Simulation summary

Crystal	Space group	System	Theory	Remark	Result
NbWSe₃Te	No. 156	Ta substitutional on Nb, 1 in 4	PBE+D3(BJ)	doubtful: the average over energy may be far from the value at the Fermi level itself, and can even change the other way	DOS near EF (about ±0.4 eV) 0.462 states/eV per atom
TiCoSi	No. 157	Bi substitutional on Si (next to 3 Co and 6 Ti), 1 in 9	LDA	-	DOS near EF (about ±0.4 eV) 0.790 states/eV per atom
B27 titanium monosilicide	-	Mg substitutional on Ti, 12.5% Mg	GGA-PBE	-	DOS near EF (about ±0.4 eV) 0.458 states/eV per atom
SnGe₂CSi₈	No. 1	-	GGA-PBEsol	-	DOS near EF (about ±0.4 eV) 0.094 states/eV per atom; alloy formation enthalpy from the P1̄ parent compounds SnGeSi₄ and GeCSi₄ 97.27 meV/atom
TaNb₂Si₆	No. 21	-	GGA-PBE	-	DOS near EF (about ±0.4 eV) 0.315 states/eV per atom; alloy formation enthalpy from the P6222 parent compounds TaSi₂ and NbSi₂ -1.324 meV/atom
rock salt indium(III) nitride	No. 225	Si substitutional on N, 25% Si	WC	doubtful	DOS near EF (about ±0.4 eV) 0.469 states/eV per atom
Sr₂TiTaO₆	No. 123	-	SCAN	-	DOS near EF (about ±0.4 eV) 0.210 states/eV per atom
BiSb3Te6	Cm	neutral Sb vacancy (site 3 of 3), 30-atom cell	PBE+rVV10L	-	DOS near EF (about ±0.4 eV) 0.232 states/eV per atom
Pt3S2Se4	C2/m	neutral Se-on-S antisite, 27-atom cell	PBE+D3(BJ)	doubtful	DOS near EF (about ±0.4 eV) 0.230 states/eV per atom
ordered Sn₀.₅Ge₀.₃Si₀.₂	No. 8	-	SCAN	-	DOS near EF (about ±0.4 eV) 0.099 states/eV per atom
AlBP₂	No. 12	Ge substitutional on P (next to 1 Al, 2 B and 1 P), 1 in 24	r2SCAN+rVV10	-	DOS near EF (about ±0.4 eV) 0.073 states/eV per atom
face-centered cubic palladium	-	neutral Pd interstitial, 27-atom cell	GGA-PBE	doubtful	DOS near EF (about ±0.4 eV) 1.548 states/eV per atom